rutile GeO2 (P4_2/mnm, no. 136), Hg-on-Ge substitution (Hg_Ge), charge 0, spin 1, about D2h symmetry, nucleus: O with 3 Ge at 1.87 to 1.91 Å, 4.45 Å from the atom with the most spin, mean of 8 alike by PBEsol on HSE06 geometries → isotropic ¹⁷O hyperfine coupling a -1.15 MHz, axial ¹⁷O hyperfine coupling b (A∥ = a + 2b) -1.63 MHz, quadrupole coupling eQVzz/h of ¹⁷O 7.68 MHz, net spin on the atom (in its Voronoi cell) 0.018 electrons
theta-Al2O3, Hf-vacancy pair (Hf_Al–V_O), charge 0, spin 1/2, on the Al site with 6 O at a mean 1.93 Å and the O site with 3 Al at a mean 1.79 Å, about Cs symmetry, nucleus: O with 2 Al at 1.75 to 1.89 Å and 1 Hf at 2.07 Å, 2.07 Å from the atom with the most spin, mean of 2 alike by r2SCAN on HSE06 geometries (remark: in a test radical the isotropic part was over 25% off the all-electron value) → isotropic ¹⁷O hyperfine coupling a -5.65 MHz, axial ¹⁷O hyperfine coupling b (A∥ = a + 2b) -4.89 MHz
MgO (Fm-3m), Ga on Mg's site next to interstitial H, charge -1, spin 1/2, about C3v symmetry, nucleus: O with 5 Mg at 2.01 to 2.11 Å and 1 Ga at 2.28 Å, 2.28 Å from the atom with the most spin, mean of 3 alike by PBEsol on HSE06 geometries (remark: this charge is never the stable one) → isotropic ¹⁷O hyperfine coupling a -123 MHz, axial ¹⁷O hyperfine coupling b (A∥ = a + 2b) -11.9 MHz, quadrupole coupling eQVzz/h of ¹⁷O -0.75 MHz, net spin on the atom (in its Voronoi cell) 0.089 electrons
alpha-quartz SiO2, S-Na pair (S_O–Na_i), charge 0, spin 1/2, about C1 symmetry, nucleus: O with 2 Si at 1.61 Å, 3.63 Å from the atom with the most spin by DD-PBE0 on HSE06 geometries → isotropic ¹⁷O hyperfine coupling a -7.54 MHz, axial ¹⁷O hyperfine coupling b (A∥ = a + 2b) -1.27 MHz, quadrupole coupling eQVzz/h of ¹⁷O -5.45 MHz, net spin on the atom (in its Voronoi cell) 0.024 electrons
monoclinic HfO2, Ba-vacancy pair (Ba_Hf–V_O), charge +1, spin 1/2, on the O site with 3 Hf at a mean 2.08 Å, about C1 symmetry, nucleus: O with 2 Hf at 2.07 to 2.25 Å, 1 O at 2.31 Å and 1 Ba at 2.42 Å, with the most spin by DFT-HSE06 (remark: this charge is never the stable one) → isotropic ¹⁷O hyperfine coupling a -58.7 MHz, axial ¹⁷O hyperfine coupling b (A∥ = a + 2b) -108 MHz, quadrupole coupling eQVzz/h of ¹⁷O -12.1 MHz, field-gradient asymmetry η 0.09, net spin on the atom (in its Voronoi cell) 0.695 electrons, net s spin on the atom (in its PAW sphere) 0.012 electrons
β-Ga2O3, Li-Sn pair (Li_Ga–Sn_Ga), charge 0, spin 1/2, on the Ga site with 6 O at a mean 2.00 Å and the Ga site with 6 O at a mean 2.00 Å, about C1 symmetry, nucleus: O with 2 Ga at 1.90 to 2.05 Å and 1 Li at 2.15 Å, with the most spin by PBEsol on HSE06 geometries → isotropic ¹⁷O hyperfine coupling a -23.0 MHz, axial ¹⁷O hyperfine coupling b (A∥ = a + 2b) -85.9 MHz, quadrupole coupling eQVzz/h of ¹⁷O -7.59 MHz, net spin on the atom (in its Voronoi cell) 0.590 electrons
monoclinic ZrO2, La-N pair (La_Zr–N_O), charge -1, spin 1/2, on the O site with 4 Zr at a mean 2.21 Å, about C1 symmetry, nucleus: O with 2 Zr at 1.98 to 2.07 Å and 1 La at 2.24 Å, 4.49 Å from the atom with the most spin by DD-PBE0 on HSE06 geometries (remark: this charge is never the stable one) → isotropic ¹⁷O hyperfine coupling a -8.16 MHz, axial ¹⁷O hyperfine coupling b (A∥ = a + 2b) -2.95 MHz, quadrupole coupling eQVzz/h of ¹⁷O 1.35 MHz, net spin on the atom (in its Voronoi cell) 0.017 electrons
HfZrO4 (Pc), Ga on Hf's site next to Y on Hf's site, polar orthorhombic phase, Hf and Zr in alternate (001) planes, charge -1, spin 1/2, about C1 symmetry, nucleus: O with 1 Ga at 1.95 Å, 1 Zr at 2.27 Å and 1 Y at 2.52 Å, with the most spin by DD-PBE0 on HSE06 geometries (remark: a lower, rearranged state exists) → isotropic ¹⁷O hyperfine coupling a -44.9 MHz, axial ¹⁷O hyperfine coupling b (A∥ = a + 2b) -102 MHz, quadrupole coupling eQVzz/h of ¹⁷O -10.4 MHz, net spin on the atom (in its Voronoi cell) 0.661 electrons
anatase TiO2 (I4_1/amd, no. 141), Cr-on-Ti substitution (Cr_Ti), charge +2, spin 1, about Cs symmetry, nucleus: O with 1 Cr at 1.87 Å and 2 Ti at 2.00 to 2.01 Å, 1.87 Å from the atom with the most spin, mean of 2 alike by r2SCAN on HSE06 geometries (remark: a lower, rearranged state exists; the ground state is unsure; in a test radical the isotropic part was over 25% off the all-electron value) → isotropic ¹⁷O hyperfine coupling a -8.13 MHz, axial ¹⁷O hyperfine coupling b (A∥ = a + 2b) -5.72 MHz
hexagonal La2O3, Y-on-La substitution (Y_La), charge +1, spin 1/2, about C1 symmetry, nucleus: O with 1 Y at 2.26 Å and 3 La at 2.38 to 2.52 Å, 2.96 Å from the atom with the most spin by DFT-HSE06 → isotropic ¹⁷O hyperfine coupling a -6.92 MHz, axial ¹⁷O hyperfine coupling b (A∥ = a + 2b) -9.22 MHz, quadrupole coupling eQVzz/h of ¹⁷O -1.49 MHz, field-gradient asymmetry η 0.13, net spin on the atom (in its Voronoi cell) 0.052 electrons, net s spin on the atom (in its PAW sphere) 0.001 electrons
sinoite (Si2N2O), Al-O pair (Al_Si–O_N), charge -1, spin 1/2, about C1 symmetry, nucleus: O with 2 Si at 1.62 to 1.63 Å, 1.62 Å from the atom with the most spin by r2SCAN on HSE06 geometries (remark: this charge is never the stable one; in a test radical the isotropic part was over 25% off the all-electron value) → isotropic ¹⁷O hyperfine coupling a -43.5 MHz, axial ¹⁷O hyperfine coupling b (A∥ = a + 2b) -14.7 MHz
cubic Y2O3 (Ia-3, no. 206), F-vacancy pair (F_O–V_O), charge 0, spin 1/2, about C1 symmetry, nucleus: O with 4 Y at 2.22 to 2.32 Å, 4.41 Å from the atom with the most spin by r2SCAN on HSE06 geometries (remark: in a test radical the isotropic part was over 25% off the all-electron value) → isotropic ¹⁷O hyperfine coupling a -12.7 MHz, axial ¹⁷O hyperfine coupling b (A∥ = a + 2b) -2.34 MHz
bixbyite In2O3, Ir-on-In substitution (Ir_In), charge +2, spin 1, on the In site with 6 O at a mean 2.18 Å, about Ci symmetry, nucleus: O with 1 Ir at 2.02 Å and 3 In at 2.22 to 2.28 Å, 2.02 Å from the atom with the most spin, mean of 2 alike by PBEsol on HSE06 geometries → isotropic ¹⁷O hyperfine coupling a -0.72 MHz, axial ¹⁷O hyperfine coupling b (A∥ = a + 2b) -2.14 MHz, quadrupole coupling eQVzz/h of ¹⁷O -4.67 MHz, net spin on the atom (in its Voronoi cell) 0.028 electrons
tetragonal SrTiO3 (I4/mcm), Au on Ti's site, charge 0, spin 1/2, about C1 symmetry, nucleus: O with 1 Ti at 1.97 Å, 1 Au at 1.99 Å and 3 Sr at 2.59 to 2.91 Å, 1.99 Å from the atom with the most spin by DD-PBE0 on HSE06 geometries (remark: this charge is never the stable one; some of the distortion may be the host's own) → isotropic ¹⁷O hyperfine coupling a -12.4 MHz, axial ¹⁷O hyperfine coupling b (A∥ = a + 2b) -4.27 MHz, quadrupole coupling eQVzz/h of ¹⁷O -8.30 MHz, net spin on the atom (in its Voronoi cell) 0.022 electrons
HfSiO4 (I4_1/amd, no. 141), Sb-on-Hf substitution (Sb_Hf), charge -2, spin 1/2, about D2d symmetry, nucleus: O with 1 Si at 1.61 Å, 1 Hf at 2.13 Å and 1 Sb at 2.25 Å, 2.25 Å from the atom with the most spin, mean of 4 alike by DD-PBE0 on HSE06 geometries (remark: this charge is never the stable one) → isotropic ¹⁷O hyperfine coupling a -5.81 MHz, axial ¹⁷O hyperfine coupling b (A∥ = a + 2b) -1.05 MHz, quadrupole coupling eQVzz/h of ¹⁷O -3.03 MHz, net spin on the atom (in its Voronoi cell) 0.019 electrons
ZrSiO4 (I4_1/amd, no. 141), vacancy-vacancy pair (V_O–V_Si), charge -3, spin 1/2, about Cs symmetry, nucleus: O with 1 Si at 1.60 Å and 2 Zr at 2.12 to 2.26 Å, 5.82 Å from the atom with the most spin by r2SCAN on HSE06 geometries (remark: in a test radical the isotropic part was over 25% off the all-electron value) → isotropic ¹⁷O hyperfine coupling a -10.6 MHz, axial ¹⁷O hyperfine coupling b (A∥ = a + 2b) -0.95 MHz